Computed values

zinc-blende gallium phosphide, sulfur dopant on a phosphorus site (S_{P}), charge +1 by r²SCAN => S–Ga distance to the 4 nearest Ga neighbors 2.46 Å, S–Ga stretching force constant for the 4 nearest Ga neighbors 2.6 eV/Å²